r2SCAN+rVV10 gives CoNi2Cu3Al6 (#65) a density of states within about 0.4 eV of the Fermi level of 0.268 states/eV per atom, a spin polarisation near the Fermi level of -11.28 % and a largest spin moment on one atom of 0.935 μB.
HSE06 gives a neutral Ni vacancy (VNi) (site 3 of 4) in Mn2PtNi9 (#65) (24-atom cell) a density of states within about 0.4 eV of the Fermi level of 0.250 states/eV per atom, a spin polarisation near the Fermi level of -24.62 %, a net spin moment of the cell of 32.58 μB and a largest spin moment on one atom of 4.042 μB.
PBEsol gives Nb-site Lu (LuNb) in 211 MAX phase Nb2AlC (1 in 16) a density of states within about 0.4 eV of the Fermi level of 0.363 states/eV per atom.
r²SCAN predicts that a neutral Pt vacancy (VPt) in Ta6PtSn (#200) (32-atom cell) has a density of states within about 0.4 eV of the Fermi level of 1.020 states/eV per atom.
PBEsol gives Mo-site Y (YMo) (12-fold site) in Mo3B2 (#127) (8.33% Y) a density of states within about 0.4 eV of the Fermi level of 0.531 states/eV per atom.
PBEsol gives a neutral Ni vacancy (VNi) (next to 4 Ni and 8 Pt) in Fe2Pt5Ni5 (#12) (36-atom cell) a density of states within about 0.4 eV of the Fermi level of 1.216 states/eV per atom, a spin polarisation near the Fermi level of -29.54 %, a net spin moment of the cell of 31.08 μB and a largest spin moment on one atom of 2.984 μB.
PBEsol predicts that Ti2Sn (#194) has a density of states within about 0.4 eV of the Fermi level of 0.903 states/eV per atom.
r2SCAN+rVV10 predicts that a neutral Hf vacancy (VHf) (site 2 of 2) in ordered Hf0.75Zr0.25Co (#166) (32-atom cell) has a density of states within about 0.4 eV of the Fermi level of 0.424 states/eV per atom, a spin polarisation near the Fermi level of 58.33 %, a net spin moment of the cell of 12.99 μB and a largest spin moment on one atom of 1.421 μB.
PBEsol predicts that Ca5Zn2Al (Fmmm) has a density of states within about 0.4 eV of the Fermi level of 0.879 states/eV per atom.
TM predicts that a neutral Rh antisite on the La site (RhLa) (9-fold site) in La8RhGe5 (#82) (28-atom cell) has a density of states within about 0.4 eV of the Fermi level of 0.677 states/eV per atom.
HISS gives Ti-site Y (YTi) in TiCoSi (#157) (1 in 9) a density of states within about 0.4 eV of the Fermi level of 0.299 states/eV per atom.
MS1 gives a neutral La vacancy (VLa) in KLaFe2O6 (#123) (40-atom cell) a density of states within about 0.4 eV of the Fermi level of 0.244 states/eV per atom, a spin polarisation near the Fermi level of -17.55 % and a largest spin moment on one atom of 3.081 μB.
r2SCAN+rVV10 predicts that Sr-site Y (YSr) in ordered Sr0.5Ca0.5Bi3 (#123) (1 in 4) (remark: doubtful) has a density of states within about 0.4 eV of the Fermi level of 0.526 states/eV per atom.
r2SCAN-L gives CsNaHgF6 (#149) a density of states within about 0.4 eV of the Fermi level of 0.621 states/eV per atom.
OFR2 predicts that Ca4Ag16BiSb3 (#215) has a density of states within about 0.4 eV of the Fermi level of 0.346 states/eV per atom and an energy of mixing from CaAg4Bi and CaAg4Sb in the F-43m structure of -0.801 meV/atom.
PBEsol predicts that O-site S (SO) in Ba2IrO4 (#123) (1 in 16) (remark: not the ground state; doubtful: the moment doesn't fit the electron count, so bands are partly filled on this k-mesh) has a density of states within about 0.4 eV of the Fermi level of 0.469 states/eV per atom, a spin polarisation near the Fermi level of -4.28 %, a net spin moment of the cell of 10.23 μB and a largest spin moment on one atom of 1.135 μB.
SG4 predicts that a neutral Ge self-interstitial (Ge(i)) in AuCu2GeTe4 (#121) (32-atom cell) has a density of states within about 0.4 eV of the Fermi level of 0.306 states/eV per atom.
GAM predicts that S-site Br (BrS) (next to 2 Cu and 2 Ge) in copper germanium sulphide (Cu2GeS3) (#44) (1 in 15) has a density of states within about 0.4 eV of the Fermi level of 0.184 states/eV per atom.
r²SCAN gives a neutral C vacancy (VC) (next to 6 Ta) in Ta5WC6 (#12) (36-atom cell) a density of states within about 0.4 eV of the Fermi level of 0.338 states/eV per atom.
optB88-vdW predicts that Ba3Ti4O9 (R-3m) has a density of states within about 0.4 eV of the Fermi level of 0.469 states/eV per atom, a spin polarisation near the Fermi level of 17.74 % and a largest spin moment on one atom of 0.589 μB.
rVV10 predicts that a neutral Te antisite on the Ni site (Te(Ni)) (8-fold site) in VNi2Te3 (#11) (24-atom cell) has a density of states within about 0.4 eV of the Fermi level of 0.669 states/eV per atom.
PBEsol gives N-site P (PN) in SrLaRh2N2 (#115) (1 in 8) a density of states within about 0.4 eV of the Fermi level of 0.418 states/eV per atom.
PBEsol gives Ni-site Fe (FeNi) (12-fold site) in ordered Ni2Ge0.5Si0.5 (#99) (1 in 16) a density of states within about 0.4 eV of the Fermi level of 0.502 states/eV per atom.
HISS predicts that Co2NiCuAl4 (#38) has a density of states within about 0.4 eV of the Fermi level of 0.201 states/eV per atom.